DFT results

Compound & Symmetry & Case & Method & Mean distance from H to 4 Si neighbours (for the defect's H) [Å] \\
\hline
3C-SiC & F-43m & interstitial H, 3C polytype, charge -1, Td symmetry & PBEsol at r2SCAN's lattice & 1.819 \\